## OH-terminated amorphous SiO$_2$ (4.1 OH nm⁻²), reaction O-H* + MoO2Br2 → O-MoO2Br* + HBr at a full inhibitor layer of bis(dimethylamino)dimethylsilane (bound by SiMe2(NMe2)2 + H* → SiC4H12N* + C2H7N; 2.1 per nm²), surface cell area 1.45 nm², p = 10 Pa
transition-state theory on r2SCAN+rVV10 results
remark: not checked against measurements; an unconfirmed saddle; one patch of a glass that a learned potential made; the slab has a lower form; with estimated vibrations
log10 of the net rate per site in s⁻¹, ignoring competing reactions (250 °C): -0.3
log10 of the net rate per site in s⁻¹, ignoring competing reactions (400 °C): -0.5
log10 of the net rate per site in s⁻¹, ignoring competing reactions (550 °C): -0.6

## a-Si$_3$N$_4$ surface bearing 4.3 NH$_2$ groups and 4.3 NH groups per nm², reaction [C6H4S]H* + RuO4 → [C6H4S]ORuO2(OH)* at a full inhibitor layer of benzenethiol (bound by PhSH + NH2* → C6H5S* + NH3; 3.4 per nm²), less one molecule per cell,, surface cell area 1.16 nm², p = 10 Pa
transition-state theory on HSE06-D3(BJ)//r2SCAN+rVV10 results
remark: not checked against measurements; from a constrained structure, not a true saddle; its edge-sharing tetrahedra may be unusually reactive; one patch of a glass that a learned potential made; the slab has a lower form; the true top may be higher; with estimated vibrations
log10 of the net rate per site in s⁻¹, ignoring competing reactions (150 °C): -5.2
log10 of the net rate per site in s⁻¹, ignoring competing reactions (250 °C): -4.2
log10 of the net rate per site in s⁻¹, ignoring competing reactions (350 °C): -3.5